compound; space group; case; functional; remark; A_iso(⁶⁹Ga) [MHz]; anisotropic part (A∥ − a_iso)/2 of the ⁶⁹Ga hyperfine interaction [MHz]
wurtzite GaN; P63mc; Al on Ga's site next to a vacancy of Ga, charge -1, spin 1, about C1 symmetry, nucleus: Ga with 4 N at 1.93 to 1.98 Å, 1.93 Å from the atom with the most spin; r2SCAN on HSE06 geometries; "the isotropic part lacks core polarization; in a test radical the isotropic part was over 25% off the all-electron value"; -47.5; 0.46
monoclinic Ga2O3; -; F–vacancy complex (FO–VGa), charge -1, spin 1/2, on the Ga site with 4 O at a mean 1.84 Å and the O site with 3 Ga at a mean 1.91 Å, about Cs symmetry, nucleus: Ga with 6 O at 1.96 to 2.04 Å, part of the defect, 3.71 Å from the atom with the most spin; DD-PBE0 on HSE06 geometries; the isotropic part lacks core polarization; -1.75; 0.38
GaInO4Zn; P2/m, #10; Mg–Zn complex (MgZn–ZnGa), Ga and Zn ordered in rows, charge 0, spin 1/2, about C1 symmetry, nucleus: Ga with 5 O at 1.88 to 2.00 Å, 1.94 Å from the atom with the most spin; r2SCAN on HSE06 geometries; "the isotropic part lacks core polarization; in a test radical the isotropic part was over 25% off the all-electron value"; -55.4; 0.78